DFT-r2SCAN run on C substituting for N in a stack of amorphous HfO₂ sandwiched between TiN(001) electrodes, with 5.2 nm⁻² of excess O, interface 1, first electrode layer from the oxide, 1 hafnium and 5 titanium neighbours, N = 8.6×10¹³ cm⁻² (remark: one site in one model) finished: shortest bond distance from the C atom, to a neighboring Ti = 2.100 Å, Bader charge of the C atom = -1.82 e